Simulation summary

Y18O18(CN2)6Te2Se (P-31m) by r²SCAN → shear modulus 31 GPa, Young's modulus 85 GPa
TiTa2O7 (C2/c) by r²SCAN → formation energy -3.14 eV/atom